According to r2SCAN with HSE06 band edges, Cl substituting for O in triclinic AlVO4 (space group P-1) (Wyck. 2i, x/a = 0.48, y/b = 0.38, z/c = 0.29) (remark: further charges may be stable) has an emission width at 300 K (hole capture at charge 0) of 0.70 eV. According to r2SCAN with HSE06 band edges, B on C's site in 2H-SiC (space group P63mc) has an emission width at 300 K (electron capture at charge 0) of 0.35 eV. At the r2SCAN with HSE06 band edges level, Sr vacancy in SrBe3O4 (space group P-62c) (remark: further charges may be stable) shows an emission width at 300 K (electron capture at charge -1) of 0.80 eV. At the r2SCAN with HSE06 band edges level, N on O's site in Sr2GaSbO6 (space group I4/m) (site 4e at 0 0 0.25) shows an emission width at 300 K (hole capture at charge -1) of 0.61 eV. According to r2SCAN with HSE06 band edges, a native O interstitial in orthorhombic Ge2ON2 (space group Cmc2_1) (remark: further charges may be stable) has an emission width at 300 K (hole capture at charge -2) of 0.54 eV. At the r2SCAN with HSE06 band edges level, N on O's site in SrY2Si3O10 (space group P-1) (site 2i at 0.24 0.89 0.49) shows an emission width at 300 K (electron capture at charge 0) of 0.84 eV. At the r2SCAN with HSE06 band edges level, F substituting for S in sulvanite-type Cu3NbS4 shows an emission width at 300 K (hole capture at charge 0) of 0.31 eV. According to r2SCAN with HSE06 band edges, N substituting for O in pyrite-type ZnO2 has an emission width at 300 K (electron capture at charge 0) of 0.74 eV.